DFT results

According to DFT (r2SCAN), an O atom (bonded to 1 In, 1 Ga and 1 Zn; 2.82 Å from the defect) at an O vacancy (charge 0; the missing O was bonded to 2 In and 1 Ga; nearest metals In at 1.4 Å, Ga at 1.7 Å, In at 2.2 Å, Ga at 3.7 Å and Ga at 3.7 Å) in non-crystalline InGaZnO<sub>4</sub> (remark: not checked against measurements; a learned potential made the glass; with the core hole its sign may differ) has an initial-state O 1s core-level binding energy shift relative to the O average in the defect-free film of -0.46 eV and an initial-state ΔBE(O 1s) vs. the same atom without the defect of 0.08 eV.